DFT results

According to r2SCAN, a Ga atom (bonded to 4 O; to 5 O without the defect; 2.58 Å from the defect) at an O vacancy (charge +2; the missing O was bonded to 3 Ga; nearest metals Ga at 2.1 Å, Ga at 2.6 Å, Ga at 2.7 Å, Ga at 3.1 Å and Ga at 3.4 Å) in In-Ga-O in the amorphous phase (In:Ga at. ratio 1:5) (remark: not checked against measurements; a learned potential made the glass; includes a lasting rearrangement of the glass; without the cell's charged background, about 0.2 eV higher per unit of positive charge; with the core hole its sign may differ) has an initial-state Ga 1s binding-energy shift (relative to its element's mean in the defect-free film) of 0.28 eV and an initial-state Ga 1s binding-energy shift (relative to the same atom without the defect) of 0.23 eV. According to r2SCAN, a Ga atom (bonded to 4 O; to 5 O without the defect; 2.75 Å from the defect) at interstitial H (charge +1; as a hydroxyl; nearest metals Zn at 2.2 Å, Ga at 2.4 Å, In at 2.7 Å, Ga at 2.8 Å and In at 2.9 Å) in amorphous InGaZnO₄ (a-InGaZnO₄) (remark: not checked against measurements; a learned potential made the glass; without the cell's charged background, about 0.2 eV higher per unit of positive charge; with the core hole its sign may differ) has an initial-state Ga 1s binding-energy shift (relative to its element's mean in the defect-free film) of 0.26 eV and an initial-state Ga 1s binding-energy shift (relative to the same atom without the defect) of 0.16 eV. At the r2SCAN level, a Ga atom (neighbours O at 1.83, 1.85, 1.94 and 2.15 Å; H at 1.67 Å; nearest metal Ga at 2.90 Å; 1.64 Å from the defect) at an O vacancy holding two H (charge 0; as two H on metals; the missing O was bonded to 4 Ga; nearest metals Ga at 1.6 Å, Ga at 2.1 Å, Ga at 2.3 Å, Ga at 2.3 Å and Ga at 3.2 Å) in In-Ga-O in the amorphous phase (In:Ga at. ratio 1:2) (remark: not checked against measurements; a learned potential made the glass; with the core hole its sign may differ) shows an initial-state Ga 1s binding-energy shift (relative to its element's mean in the defect-free film) of -0.02 eV and an initial-state Ga 1s binding-energy shift (relative to the same atom without the defect) of 0.04 eV. According to r2SCAN, a Ga atom (bonded to 5 O; 3.54 Å from the defect) at interstitial H (charge +1; as a hydroxyl; nearest metals Ga at 2.5 Å, Ga at 2.6 Å, Ga at 2.9 Å, Ga at 3.0 Å and Ga at 3.3 Å) in amorphous Ga2O3 (remark: not checked against measurements; a learned potential made the glass; without the cell's charged background, about 0.2 eV higher per unit of positive charge; with the core hole its sign may differ) has an initial-state Ga 1s binding-energy shift (relative to its element's mean in the defect-free film) of -0.14 eV and an initial-state Ga 1s binding-energy shift (relative to the same atom without the defect) of 0.17 eV. At the r2SCAN level, a Ga atom (bonded to 4 O; 2.91 Å from the defect) at interstitial H (charge -1; as a hydroxyl; nearest metals Zn at 2.4 Å, Ga at 2.4 Å, Zn at 2.6 Å, Ga at 2.9 Å and Zn at 3.2 Å) in amorphous indium gallium zinc oxide with an atomic ratio of In:Ga:Zn = 1:3:6 (remark: not checked against measurements; a learned potential made the glass; it may ionize in a larger cell; metals trap two of the electrons, and in HSE06 such forms are almost never as stable as charge +1; without the cell's charged background, about 0.2 eV higher per unit of positive charge; with the core hole its sign may differ) shows an initial-state Ga 1s binding-energy shift (relative to its element's mean in the defect-free film) of -0.37 eV and an initial-state Ga 1s binding-energy shift (relative to the same atom without the defect) of -0.23 eV. According to r2SCAN, a Ga atom (bonded to 4 O; to 5 O without the defect; 2.14 Å from the defect) at an O vacancy holding one H (charge +1; as H on metal; the missing O was bonded to 2 In and 2 Ga; nearest metals Ga at 2.1 Å, In at 2.2 Å, In at 2.2 Å, Ga at 2.4 Å and In at 3.5 Å) in amorphous In-Ga-Zn oxide (In:Ga:Zn = 3:2:1) (remark: not checked against measurements; a learned potential made the glass; without the cell's charged background, about 0.2 eV higher per unit of positive charge; with the core hole its sign may differ) has an initial-state Ga 1s binding-energy shift (relative to its element's mean in the defect-free film) of 0.15 eV and an initial-state Ga 1s binding-energy shift (relative to the same atom without the defect) of 0.24 eV. According to r2SCAN, a Ga atom (bonded to 4 O; to 5 O without the defect; 3.35 Å from the defect) at an O vacancy holding one H (charge -1; as H on metal; the missing O was bonded to 1 In, 1 Ga and 2 Zn; nearest metals Ga at 1.5 Å, In at 1.9 Å, Zn at 2.2 Å, In at 3.0 Å and In at 3.6 Å) in amorphous In-Ga-Zn oxide (In:Ga:Zn = 2:1:2) (remark: not checked against measurements; a learned potential made the glass; metals trap two of the electrons, and in HSE06 such forms are almost never as stable as charge +1; without the cell's charged background, about 0.2 eV higher per unit of positive charge; with the core hole its sign may differ) has an initial-state Ga 1s binding-energy shift (relative to its element's mean in the defect-free film) of 0.35 eV and an initial-state Ga 1s binding-energy shift (relative to the same atom without the defect) of 0.09 eV. According to r2SCAN, a Ga atom (bonded to 4 O; 3.48 Å from the defect) (the higher in shift of 2 such) at interstitial H (charge +1; as a hydroxyl; nearest metals Zn at 2.3 Å, Zn at 2.3 Å, In at 2.6 Å, Ga at 2.8 Å and In at 3.0 Å) in amorphous indium gallium zinc oxide with an atomic ratio of In:Ga:Zn = 2:1:1 (remark: not checked against measurements; a learned potential made the glass; without the cell's charged background, about 0.2 eV higher per unit of positive charge; with the core hole its sign may differ) has an initial-state Ga 1s binding-energy shift (relative to its element's mean in the defect-free film) of 0.30 eV and an initial-state Ga 1s binding-energy shift (relative to the same atom without the defect) of 0.07 eV. At the r2SCAN level, a Ga atom (bonded to 4 O; 3.87 Å from the defect) at an O vacancy holding one H (charge -1; as H on metal; the missing O was bonded to 3 Ga; nearest metals Ga at 1.4 Å, In at 2.1 Å, Zn at 2.4 Å, Ga at 3.3 Å and Ga at 3.4 Å) in amorphous In-Ga-Zn oxide (In:Ga:Zn = 1:3:2) (remark: not checked against measurements; a learned potential made the glass; metals trap two of the electrons, and in HSE06 such forms are almost never as stable as charge +1; without the cell's charged background, about 0.2 eV higher per unit of positive charge; with the core hole its sign may differ) shows an initial-state Ga 1s binding-energy shift (relative to its element's mean in the defect-free film) of -0.11 eV and an initial-state Ga 1s binding-energy shift (relative to the same atom without the defect) of -0.20 eV. At the r2SCAN level, a Ga atom (bonded to 4 O; 3.23 Å from the defect) at an O vacancy holding one H (charge -1; as H on metal; the missing O was bonded to 2 In and 1 Ga; nearest metals In at 1.4 Å, In at 1.9 Å, Ga at 2.2 Å, In at 3.4 Å and In at 3.4 Å) in amorphous In-Ga oxide (In:Ga = 2:1) (remark: not checked against measurements; a learned potential made the glass; metals trap two of the electrons, and in HSE06 such forms are almost never as stable as charge +1; without the cell's charged background, about 0.2 eV higher per unit of positive charge; with the core hole its sign may differ) shows an initial-state Ga 1s binding-energy shift (relative to its element's mean in the defect-free film) of -0.11 eV and an initial-state Ga 1s binding-energy shift (relative to the same atom without the defect) of -0.09 eV. At the r2SCAN level, a Ga atom (bonded to 5 O; 3.74 Å from the defect) at interstitial H (charge +1; as a hydroxyl; nearest metals Zn at 2.5 Å, Zn at 2.5 Å, Zn at 2.5 Å, Ga at 3.2 Å and Ga at 3.2 Å) in amorphous indium gallium zinc oxide with an atomic ratio of In:Ga:Zn = 1:2:1 (remark: not checked against measurements; a learned potential made the glass; without the cell's charged background, about 0.2 eV higher per unit of positive charge; with the core hole its sign may differ) shows an initial-state Ga 1s binding-energy shift (relative to its element's mean in the defect-free film) of -0.28 eV and an initial-state Ga 1s binding-energy shift (relative to the same atom without the defect) of 0.01 eV. According to r2SCAN, a Ga atom (bonded to 4 O; 2.36 Å from the defect) at interstitial H (charge +1; as a hydroxyl; nearest metals Ga at 2.4 Å, Zn at 2.4 Å, Zn at 2.4 Å, Zn at 2.7 Å and Zn at 2.9 Å) in Ga-Zn-O in the amorphous phase (Ga:Zn at. ratio 1:2) (remark: not checked against measurements; a learned potential made the glass; includes a lasting rearrangement of the glass; without the cell's charged background, about 0.2 eV higher per unit of positive charge; with the core hole its sign may differ) has an initial-state Ga 1s binding-energy shift (relative to its element's mean in the defect-free film) of 0.09 eV and an initial-state Ga 1s binding-energy shift (relative to the same atom without the defect) of 0.19 eV. At the r2SCAN level, a Ga atom (bonded to 4 O; 3.26 Å from the defect) at an O vacancy (charge +2; the missing O was bonded to 1 Ga and 2 Zn; nearest metals Ga at 1.9 Å, Zn at 2.9 Å, Ga at 2.9 Å, Zn at 3.0 Å and Zn at 3.1 Å) in amorphous Ga-Zn oxide (Ga:Zn = 2:1) (remark: not checked against measurements; a learned potential made the glass; without the cell's charged background, about 0.2 eV higher per unit of positive charge; with the core hole its sign may differ) shows an initial-state Ga 1s binding-energy shift (relative to its element's mean in the defect-free film) of 0.54 eV and an initial-state Ga 1s binding-energy shift (relative to the same atom without the defect) of -0.15 eV. According to r2SCAN, a Ga atom (bonded to 5 O; 2.51 Å from the defect) at interstitial H (charge -1; as a hydroxyl; nearest metals Ga at 2.4 Å, Ga at 2.5 Å, In at 2.7 Å, Ga at 2.8 Å and In at 3.0 Å) in amorphous In-Ga oxide (In:Ga = 3:1) (remark: not checked against measurements; a learned potential made the glass; it may ionize in a larger cell; metals trap two of the electrons, and in HSE06 such forms are almost never as stable as charge +1; includes a lasting rearrangement of the glass; without the cell's charged background, about 0.2 eV higher per unit of positive charge; with the core hole its sign may differ) has an initial-state Ga 1s binding-energy shift (relative to its element's mean in the defect-free film) of -0.12 eV and an initial-state Ga 1s binding-energy shift (relative to the same atom without the defect) of 0.07 eV. At the r2SCAN level, a Ga atom (bonded to 4 O; 3.00 Å from the defect) at interstitial H (charge +1; as a hydroxyl; nearest metals Ga at 2.4 Å, In at 2.7 Å, Ga at 3.0 Å, Ga at 3.0 Å and In at 3.1 Å) in In-Ga-O in the amorphous phase (In:Ga at. ratio 1:1) (remark: not checked against measurements; a learned potential made the glass; without the cell's charged background, about 0.2 eV higher per unit of positive charge; with the core hole its sign may differ) shows an initial-state Ga 1s binding-energy shift (relative to its element's mean in the defect-free film) of 0.26 eV and an initial-state Ga 1s binding-energy shift (relative to the same atom without the defect) of 0.23 eV. At the r2SCAN level, a Ga atom (bonded to 4 O; 3.80 Å from the defect) at an O vacancy holding two H (charge 0; as two H on metals; the missing O was bonded to 1 In, 1 Ga and 2 Zn; nearest metals Zn at 1.9 Å, Ga at 1.9 Å, Zn at 2.2 Å, In at 2.8 Å and Ga at 3.4 Å) in amorphous In-Ga-Zn oxide (In:Ga:Zn = 3:1:2) (remark: not checked against measurements; a learned potential made the glass; with the core hole its sign may differ) shows an initial-state Ga 1s binding-energy shift (relative to its element's mean in the defect-free film) of 0.07 eV and an initial-state Ga 1s binding-energy shift (relative to the same atom without the defect) of -0.24 eV.